Computed values

## MgHg2Te3 in #36
r2SCAN+rVV10 results
specific heat cv at 298 K: 0.179 J/(g K)

## CoZrF6 in R-3m
r2SCAN+U and HSE06 results
remark: has imaginary modes
largest ωLO among the polar modes: 655 cm⁻¹

## BiScGeO5 in C2/c
r2SCAN meta-GGA results
remark: has imaginary modes; without LO-TO splitting
highest phonon wavenumber at q = 0 (without LO–TO splitting): 800 cm⁻¹

## monoclinic double perovskite Sr2YNbO6
r2SCAN meta-GGA results
per-axis u_rms of Nb at T = 0 K: 3.1 pm
per-axis u_rms of Nb at T = 300 K: 5.7 pm

## Ba2MgZrSe5 in #36, at T = 300 K
r2SCAN+rVV10 results
κph: 1.0 W m⁻¹ K⁻¹
isotopically pure lattice thermal conductivity: 1.1 W m⁻¹ K⁻¹
lattice thermal conductivity including grain-boundary scattering (100 nm grains): 0.86 W m⁻¹ K⁻¹
lattice thermal diffusivity: 0.75 mm²/s
CV/V: 1.40 MJ/(m³ K)
heat-capacity-weighted anharmonic linewidth (% of frequency): 4.3

## CsBO2 in #167, p-type conduction
r2SCAN + SOC results
remark: The holes are so heavy that they may hop rather than move in bands, which the calculation assumes
Seebeck coefficient at 300 K and a carrier concentration of 1e+18 cm⁻³: 766 μV/K
Seebeck coefficient at 300 K and a carrier concentration of 1e+19 cm⁻³: 568 μV/K
Seebeck coefficient at 300 K and a carrier concentration of 1e+20 cm⁻³: 370 μV/K
Seebeck coefficient at 300 K and a carrier concentration of 1e+21 cm⁻³: 171 μV/K

## LaMnO4 in #14, at T = 300 K
r2SCAN+U results
median phonon mean free path for heat conduction: 14 nm
median phonon group velocity (heat-carrying modes): 2.3 km/s
median τ of heat-carrying phonons: 4.7 ps

## cubic BaF2 in Fm-3m, at 300 K
r2SCAN meta-GGA results
cutoff frequency for 50% of the phonon heat transport in 100 nm grains: 71 cm⁻¹
cutoff frequency for 90% of the phonon heat transport in 100 nm grains: 189 cm⁻¹

## melilite-type Sr2MgGe2O7, Sr 3d core-level photoemission, reference: strontium, in space group 225
r2SCAN meta-GGA results
EB referred to the valence-band maximum (VBM): 131.09 eV
binding energy shift ΔEB: -3.11 eV
initial-state shift: -5.25 eV
final-state relaxation component of ΔBE: 2.14 eV

## Y2Au in #62
PBEsol + SOC results
superconducting transition temperature for μ* = 0.10: 0.84 K
superconducting transition temperature for μ* = 0.16: 0.19 K

## layered perovskite Ca2Nb2O7 in #4
r2SCAN meta-GGA results
remark: signs depend on the cell's orientation
piezoelectric strain tensor component d34: -9.4 pC/N
piezoelectric strain tensor component d36: -0.9 pC/N

## Sr2IrNbO6 in #12, p-type conduction
r2SCAN + SOC results
remark: The undoped crystal's own electrons and holes change the coefficient by 10 μV/K or more up to 10¹⁸ per cm³ at 900 K, and the second set's often at heavier doping and lower temperature too. Those values hang on the gap, and on giving electrons and holes the same relaxation time. r2SCAN usually makes a gap too narrow. HSE06 gives these bands a gap of 2.55 eV
peak relaxation-time-normalized power factor at 300 K: 21 ×10¹⁰ W/(m K² s)
peak relaxation-time-normalized power factor at 600 K: 35 ×10¹⁰ W/(m K² s)
peak relaxation-time-normalized power factor at 900 K: 42 ×10¹⁰ W/(m K² s)